Computed values

* Cu$_2$ZnAl$_2$ in Pmmn, No. 59, (100)-oriented surface, 6.1-Å-thick slab: DFT (r2SCAN) (remark: doubtful) work function 4.53 eV
* CoPTe in P2$_1$/c, No. 14, (010)-oriented surface, 14.4-Å-thick slab: DFT-LDA work function 4.95 eV